Simulation summary

tetragonal lead titanium oxide (space group P4mm, no. 99), +3.6% biaxial strain in the (100) plane, other dimensions held
functional: GW (G₀W₀@PBE)
calculated energy band gap: 3.37 eV